Calculated properties

Compound & Space group & Case & Theory & Sc solution energy E_sol [eV] & Enthalpy of dissolution per Sc atom at saturation [eV] & Sc solute misfit volume ΔV [Å^3] \\
\hline
Ta2N & P-31m & dilute Sc solute & DFT (r2SCAN) & -1.23 & 0.48 & 1.4 \\
Hf4C3N & R-3m & dilute Sc solute & DFT (r2SCAN) & -2.31 & 0.25 & -0.3 \\
monoclinic Zr₅TiN₆ & C2/m & dilute limit of Sc doping & DFT (r2SCAN) & -3.89 & -0.40 & 3.1 \\
tetragonal SnGe₃ & P-4m2 & dilute limit of Sc doping & DFT (r2SCAN) & 0.23 & 2.02 & 14.0 \\
epsilon-ditungsten carbide & - & dilute limit of Sc doping & DFT (PBEsol) & -1.41 & -0.40 & 2.5 \\
monoclinic Hf₂CoSi₂ & C2/m & dilute limit of Sc doping & DFT (r2SCAN) & -1.38 & -0.07 & 0.9 \\
HfVB4 & P6/mmm & dilute Sc solute & DFT (r2SCAN) & -3.46 & -0.48 & -0.7 \\
orthorhombic Ti₃SiN & Cmcm & dilute limit of Sc doping & DFT (r2SCAN) & -0.39 & 0.54 & 4.5 \\
monoclinic HfZr₅N₅ & C2/m & dilute limit of Sc doping & DFT (r2SCAN) & -0.91 & -0.07 & -0.4 \\
Ti3GaC & Cmcm & dilute Sc solute & DFT (r2SCAN) & -0.01 & 0.42 & 4.9 \\
trigonal Hf₃C₂N & P-3m1 & dilute limit of Sc doping & DFT (r2SCAN) & -2.36 & 0.35 & -0.3 \\
rhombohedral Ta₂Nb₅Co₆ & R-3m & dilute limit of Sc doping & DFT (r2SCAN) & 0.05 & 0.51 & 1.5 \\